Simulation summary

SrScIn [P6$_{3}$/mmc] by DFT-r2SCAN => volume-specific absorption cross-section σ$_{abs}$/V of a small sphere in H₂O (400–700 nm) 22 μm²/μm³, volume-specific absorption cross-section σ$_{abs}$/V of a small sphere in H₂O (700–1350 nm) 5.1 μm²/μm³
La6PSe5 [C2/m] by r2SCAN+rVV10 => volume-specific absorption cross-section σ$_{abs}$/V of a small sphere in H₂O (400–700 nm) 19 μm²/μm³, volume-specific absorption cross-section σ$_{abs}$/V of a small sphere in H₂O (700–1350 nm) 29 μm²/μm³
Ca2Ni4Ge3Sb [P-4m2] by DFT-r2SCAN => volume-specific absorption cross-section σ$_{abs}$/V of a small sphere in H₂O (400–700 nm) 26 μm²/μm³, volume-specific absorption cross-section σ$_{abs}$/V of a small sphere in H₂O (700–1350 nm) 5.6 μm²/μm³
Sc$_{5}$PS$_{4}$ [Immm] by DFT-r2SCAN => volume-specific absorption cross-section σ$_{abs}$/V of a small sphere in H₂O (400–700 nm) 34 μm²/μm³, volume-specific absorption cross-section σ$_{abs}$/V of a small sphere in H₂O (700–1350 nm) 11 μm²/μm³
Ti$_{3}$RhC$_{2}$ [P6$_{3}$/mmc] by DFT-r2SCAN => volume-specific absorption cross-section σ$_{abs}$/V of a small sphere in H₂O (400–700 nm) 13 μm²/μm³, volume-specific absorption cross-section σ$_{abs}$/V of a small sphere in H₂O (700–1350 nm) 4.7 μm²/μm³
Ni$_{9}$SnSi$_{2}$ [P4/mmm] by DFT-r2SCAN => volume-specific absorption cross-section σ$_{abs}$/V of a small sphere in H₂O (400–700 nm) 19 μm²/μm³, volume-specific absorption cross-section σ$_{abs}$/V of a small sphere in H₂O (700–1350 nm) 2.5 μm²/μm³
Mg$_{6}$IrCu$_{5}$ [Cmmm] by DFT-r2SCAN => volume-specific absorption cross-section σ$_{abs}$/V of a small sphere in H₂O (400–700 nm) 18 μm²/μm³, volume-specific absorption cross-section σ$_{abs}$/V of a small sphere in H₂O (700–1350 nm) 2.8 μm²/μm³
Ni$_{7}$Sn$_{3}$ [C2/m] by DFT-r2SCAN => volume-specific absorption cross-section σ$_{abs}$/V of a small sphere in H₂O (400–700 nm) 22 μm²/μm³, volume-specific absorption cross-section σ$_{abs}$/V of a small sphere in H₂O (700–1350 nm) 4.4 μm²/μm³
Fe$_{2}$PdAu [P4/mmm] by DFT-r2SCAN => volume-specific absorption cross-section σ$_{abs}$/V of a small sphere in H₂O (400–700 nm) 20 μm²/μm³, volume-specific absorption cross-section σ$_{abs}$/V of a small sphere in H₂O (700–1350 nm) 4.2 μm²/μm³
Pd$_{5}$Cu$_{2}$Au$_{5}$ [C2/m] by DFT-r2SCAN => volume-specific absorption cross-section σ$_{abs}$/V of a small sphere in H₂O (400–700 nm) 20 μm²/μm³, volume-specific absorption cross-section σ$_{abs}$/V of a small sphere in H₂O (700–1350 nm) 4.8 μm²/μm³
Sr2Ca2Pt3 [R-3m] by DFT-r2SCAN => volume-specific absorption cross-section σ$_{abs}$/V of a small sphere in H₂O (400–700 nm) 21 μm²/μm³, volume-specific absorption cross-section σ$_{abs}$/V of a small sphere in H₂O (700–1350 nm) 7.6 μm²/μm³
Sr$_{6}$Mg$_{7}$ [R$\bar{3}$m] by DFT-r2SCAN => volume-specific absorption cross-section σ$_{abs}$/V of a small sphere in H₂O (400–700 nm) 42 μm²/μm³, volume-specific absorption cross-section σ$_{abs}$/V of a small sphere in H₂O (700–1350 nm) 4.1 μm²/μm³
TiTaRh [C2/m] by DFT-r2SCAN => volume-specific absorption cross-section σ$_{abs}$/V of a small sphere in H₂O (400–700 nm) 11 μm²/μm³, volume-specific absorption cross-section σ$_{abs}$/V of a small sphere in H₂O (700–1350 nm) 4.6 μm²/μm³
Ag$_{4}$AuZn$_{4}$ [I4/mmm] by DFT-r2SCAN => volume-specific absorption cross-section σ$_{abs}$/V of a small sphere in H₂O (400–700 nm) 17 μm²/μm³, volume-specific absorption cross-section σ$_{abs}$/V of a small sphere in H₂O (700–1350 nm) 1.5 μm²/μm³
Hf$_{2}$V$_{3}$Ni [R$\bar{3}$m] by DFT-r2SCAN => volume-specific absorption cross-section σ$_{abs}$/V of a small sphere in H₂O (400–700 nm) 14 μm²/μm³, volume-specific absorption cross-section σ$_{abs}$/V of a small sphere in H₂O (700–1350 nm) 3.5 μm²/μm³
Sr$_{4}$PdBi$_{2}$Sb$_{2}$ [C2/m] by r2SCAN+rVV10 => volume-specific absorption cross-section σ$_{abs}$/V of a small sphere in H₂O (400–700 nm) 15 μm²/μm³, volume-specific absorption cross-section σ$_{abs}$/V of a small sphere in H₂O (700–1350 nm) 2.2 μm²/μm³
TiV5W4 [P4/mmm] by DFT-r2SCAN => volume-specific absorption cross-section σ$_{abs}$/V of a small sphere in H₂O (400–700 nm) 11 μm²/μm³, volume-specific absorption cross-section σ$_{abs}$/V of a small sphere in H₂O (700–1350 nm) 4.7 μm²/μm³
Ho$_{3}$Ir$_{3}$Ga$_{8}$ [Immm] by DFT-r2SCAN => volume-specific absorption cross-section σ$_{abs}$/V of a small sphere in H₂O (400–700 nm) 12 μm²/μm³, volume-specific absorption cross-section σ$_{abs}$/V of a small sphere in H₂O (700–1350 nm) 5.6 μm²/μm³
Sc6C2AsS3 [C2/m] by DFT-r2SCAN => volume-specific absorption cross-section σ$_{abs}$/V of a small sphere in H₂O (400–700 nm) 10 μm²/μm³, volume-specific absorption cross-section σ$_{abs}$/V of a small sphere in H₂O (700–1350 nm) 3.9 μm²/μm³
LaRh2AsP [P4/nmm] by DFT-r2SCAN => volume-specific absorption cross-section σ$_{abs}$/V of a small sphere in H₂O (400–700 nm) 16 μm²/μm³, volume-specific absorption cross-section σ$_{abs}$/V of a small sphere in H₂O (700–1350 nm) 6.2 μm²/μm³
Nb8Zn [I4/mmm] by DFT-r2SCAN => volume-specific absorption cross-section σ$_{abs}$/V of a small sphere in H₂O (400–700 nm) 13 μm²/μm³, volume-specific absorption cross-section σ$_{abs}$/V of a small sphere in H₂O (700–1350 nm) 3.1 μm²/μm³
MgMn2C [P63/mmc] by DFT-r2SCAN => volume-specific absorption cross-section σ$_{abs}$/V of a small sphere in H₂O (400–700 nm) 17 μm²/μm³, volume-specific absorption cross-section σ$_{abs}$/V of a small sphere in H₂O (700–1350 nm) 6.1 μm²/μm³
Er2Ti3Si4 [P41212] by DFT-r2SCAN => volume-specific absorption cross-section σ$_{abs}$/V of a small sphere in H₂O (400–700 nm) 15 μm²/μm³, volume-specific absorption cross-section σ$_{abs}$/V of a small sphere in H₂O (700–1350 nm) 6.3 μm²/μm³
SrPd$_{2}$SiAs [I4mm] by DFT-r2SCAN => volume-specific absorption cross-section σ$_{abs}$/V of a small sphere in H₂O (400–700 nm) 22 μm²/μm³, volume-specific absorption cross-section σ$_{abs}$/V of a small sphere in H₂O (700–1350 nm) 7.7 μm²/μm³